compound, case, functional, remark, surface density of contacts between the film's O and the electrode's Mo [per nm²], minimum distance between O in the film and Mo in the electrode [Å], mean contact distance between the film's oxygen and the electrode's molybdenum atoms [Å], surface density of contacts between the film's Mg and the electrode's Mo [per nm²], minimum distance between Mg in the film and Mo in the electrode [Å], mean contact distance between the film's magnesium and the electrode's molybdenum atoms [Å]
short-circuited Mo(110)/Pca2_1-Hf₀.₅Zr₀.₅O₂(001)/Mo(110) heterostructure, "8 cation planes thick, ordered alloy, bcc Mo strained to fit the film, abrupt single-domain model, polarization counted from cubic fluorite, with Mg in place of all the outermost cations and 1 O removed for each outermost cation at its top interface, polarized away from the top interface, at the interface that the polarization points away from", r2SCAN+rVV10, not checked against measurements; the film became distorted at an interface; the film reconstructed here, 11.4, 2.07, 2.13, 16.4, 2.97, 3.19